Simulation summary

compound & space group & theory & computed E_gap [eV] \\
\hline
TiZr3N4 & Pmmm & SOGGA11 & 0.00 \\
TiV2SiC4 & Pmm2 & LDA & 0.00 \\